Within PBE+D3, an I atom occupying a Te lattice site in a sheet of BiSbSe2Te (25% I substitution) (remark: doubtful) is found to have a total spin magnetic moment of the cell of 0.043 Bohr magnetons and a largest atomic spin magnetic moment of 0.007 Bohr magnetons.
A (001) slab of NiGe (thickness ≈ 9 Å, Si substituted for the outermost Ge) was studied in PBE, where its WF equals 4.4 eV.
The (001) surface of rock-salt AlAs (Fm-3m) (10.5 Å film) was studied in MS2, where its WF equals 4.9 eV.
Within PBEsol, ordered PdSeTe0.75S0.25 (No. 1) is found to have a Te–neighbour distance averaged over the 3 closest atoms of 2.665 Å.
SnGeSi (No. 8) was studied in revPBE+D3(BJ) (remark: doubtful: the gap is so narrow that the bands may be crossed or inverted), where its computed energy band gap equals 0.1 eV.
Within PBEsol, a neutral missing Hf atom (next to 2 C and 4 N) in Hf5CN4 (No. 87) (30 atoms per supercell, pure elements as reference) is found to have an E_form of 3.8 eV.
Within PBEsol, the (110) face of ZrTi2N3 (No. 139) (slab thickness = 6.5 Å) is found to have a density of states within about 0.2 eV of the Fermi energy of 0.386 states/eV per atom.
Within PET-OMAD-S (machine-learned potential), neutral antisite C on the S sublattice in Zr2CS MAX phase (32 atoms per supercell, pure elements as reference) is found to have an E_form of 3.6 eV.
LiCd (No. 123) was studied in PBE, where its density of states within about 0.4 eV of the Fermi energy equals 0.322 states/eV per atom.
The (10-10) face of α-Ti (No. 194) (slab thickness = 10.1 Å) was studied in LDA (remark: doubtful: it includes the strain energy of another functional's geometry), where its surface energy σ equals 2.3 J m-2. In experiments on Ti (P63/mmc), the mean surface energy is 1.7 J/m².
A neutral P vacancy in Al2PAs (R3m) (28-atom cell) was studied in PBE+D3(BJ), where its computed maximum bandgap in the neighbourhood of the Fermi energy equals 1.042 eV and its computed E_LUMO − E_HOMO equals 0.000 eV.
Within PBEsol, the (110) face of ZnSe (slab thickness = 10.0 Å) is found to have a surface energy σ of 0.4 J m-2. Experiment gives it a surface energy of 0.6 J/m² ((110) face, fracture energy, fracture experiments).
A sheet of Al2SbAs (P4mm) (4 layers) was studied in PBE+D3(BJ), where its cleavage energy equals 0.5 J m-2.
Within PET-OMat-S (machine-learned potential), the (110) face of CoNi (No. 123) (slab thickness = 6.9 Å) is found to have a surface energy σ of 2.5 J m-2.
Ti3CrN4 (P4/mmm) was studied in r²SCAN, where its average volume per atom equals 9 A^3/atom.
Within PBEsol, the (110) face of LaIrP (No. 109) (slab thickness = 7.3 Å) is found to have a WF of 3.5 eV.
Fe2CoNi (P4/mmm) was studied in revPBE, where its density of states within about 0.4 eV of the Fermi energy equals 1.017 states/eV per atom, its spin polarization ratio near the Fermi energy equals -70.91 % and its largest atomic spin magnetic moment equals 2.781 Bohr magnetons.
The (010) surface of ScInN2 (Pmmn) (9.1 Å film) was studied in SevenNet-0 (machine-learned potential), where its surface energy σ equals 0.6 J m-2.
Within PBEsol, the (001) face of ScBN2 (No. 12) (slab thickness = 9.8 Å) (remark: doubtful: it includes the strain energy of another functional's geometry) is found to have a surface energy σ of 0.7 J m-2.
Within PET-OMat-S (machine-learned potential), the (110) face of B2 CoFe (No. 221) (slab thickness = 10.1 Å) is found to have a surface energy σ of 2.3 J m-2.
Within SevenNet-0 (machine-learned potential), a C atom occupying a N lattice site (site 2 of 3) in YSc4N5 (No. 166) (substitution level 1/15) is found to have an energy of substitution of 3.2 eV.
The (11-20) face of B2NP (No. 160) (slab thickness = 10.2 Å) was studied in PBE, where its computed energy band gap equals 0.0 eV.
An In atom occupying a Mo lattice site (site 1 of 3) in NbMo3S8 (No. 25) (substitution level 1/6) was studied in GFN1-xTB (tight binding) (remark: doubtful: it relaxed to a cell whose proportions differ from the given one's by over 8%), where its density of states within about 0.4 eV of the Fermi energy equals 0.581 states/eV per atom.
Within rev-vdW-DF2, the (10-10) face of Ta2Nb2BC (No. 164) (slab thickness = 5.4 Å) is found to have a density of states within about 0.2 eV of the Fermi energy of 0.736 states/eV per atom.